{"formula": "BaSn5Te6", "sg": "C2/m", "xc": "rev-vdW-DF2", "mh* (harmonic average over directions) [m₀]": 0.123}
{"formula": "As2OS2", "sg": "P1", "case": "isolated sheet, 2 layers", "xc": "rVV10", "mh* (harmonic average over directions) [m₀]": 2.829}